Computed values

Calculations on Rb4K2Zr2Se2BrClF8 [#99] with r²SCAN yield a volume of 25.7 Å³/atom.
Calculations on Pd2In [#62] with r²SCAN+rVV10 yield a volume of 16.3 Å³/atom.
Calculations on V2Fe2C3 [C2/m] with r²SCAN yield a volume of 9.4 Å³/atom.
Calculations on Ag3GaI4 [P63mc] with r²SCAN+rVV10 yield a volume of 36.7 Å³/atom.
With r²SCAN, we obtain for Cs2Cm2O5 [P-1] a volume of 21.8 Å³/atom.
Calculations on VSi [#198] with r²SCAN yield a volume of 13.1 Å³/atom.
Calculations on FePdPt [Cmmm] with r²SCAN yield a volume of 14.3 Å³/atom.
With r²SCAN, we obtain for Mn4Si3 [#14] a volume of 12.3 Å³/atom.
With r²SCAN, we obtain for BaZr4Si2 [#63] a volume of 25.4 Å³/atom.
With r²SCAN, we obtain for VCo3Be2 [#65] a volume of 9.7 Å³/atom.
Calculations on Hf4NiB [C2/m] with r²SCAN yield a volume of 17.2 Å³/atom.
With r²SCAN+U+rVV10, we obtain for BiCoMn2O6 [P21/c] a volume of 11.2 Å³/atom.